Simulation summary

We ran DFT (PBEsol) on the band of the C-C stretch of CH3 bonded to C (mixed with the rock of CH3 bonded to C; the higher in wavenumber of 2 such; one mode per cell) at the reacting site after the step O-HfCl3* + iPrOH → O-HfCl2(OiPr)* + HCl (earlier: HfCl4 binds at O-H and loses Cl as HCl) on (101) surface of α-cristobalite SiO2 with 4.9 Q³ silanols/nm² (1.6 nm² supercell) (remark: another conformer than in r2SCAN+rVV10; the product may have lower forms) and found that its ⟨d⟩ of the stretching bonds is 1.517 Å.